Computed values

## HfZrO4 [Pc], C on O's site next to C on O's site, polar orthorhombic phase, Hf and Zr in alternate (001) planes, charge +4, at a 4-fold site of O, C1 symmetry, local vibrational mode: the 4th highest of 4
DFT-r2SCAN results
remark: the structure may be metastable in r2SCAN; may lie within the host's longitudinal optical band
proportion of the vibrational mode's kinetic energy carried by one atom of the defect's carbon pair: 0.54
kinetic energy distribution (KED) fraction for one oxygen atom in the vicinity of the defect: 0.10
modal KE fraction (O neighbour, 1.36 Å from defect C): 0.09
modal KE fraction (O neighbour, 1.37 Å from defect C): 0.07
modal KE fraction (O neighbour, 2.63 Å from defect C): 0.03